Calculated properties

Formula  Space group  System  Functional  Result
Bi$_2$O$_2$Te  I4/mmm  -  TM  computed electronic gap between occupied and empty levels 0.000 eV
Y$_4$HfN$_5$(110)  I4/m  5.3 Å thin film  PBEsol  E$_{surf}$ 1.90 J m⁻²